Calculated properties

C26H28CoF2N4O10 (P-1) by HSE06 hybrid DFT => theoretical band gap 4.28 eV